r²SCAN+rVV10 gives a neutral In vacancy in In5As3S3 (Cm) a change in total cell magnetization due to one vacancy of 1 μB.
HSE gives defect chalcopyrite CdGa2Te4 a theoretical direct gap Eg^dir of 2.02 eV and a theoretical band gap with SOC of 1.71 eV.
r²SCAN gives Bi2Sn2Te5 (P-3m1) a r2SCAN electronic dielectric constant of 33.20.
r²SCAN+U gives a (100) slab of triclinic CoV2O6 (on: anion) an E_ads(H) on an anion of -0.84 eV.
HSE06 with spin-orbit coupling where it matters, at 300 K predicts that BaTa2O6 (Pbam) has a HSE06 electron DOS mass of 2.12 m_e.
DFT-LDA predicts that LiRu3Al4 (Pmmm) has a ρ_calc of 6.67 g/cc, an energy above the lowest-energy combination of other phases of 15 meV per atom and a DOS at EF of 0.38 per eV per atom.
r²SCAN gives a (111) slab of Ti2Co7 (Fmmm) a surface energy γ of 2.37 J/m².
r²SCAN predicts that NaNbS2 (P63/mmc) has a theoretical Eg of 0.79 eV.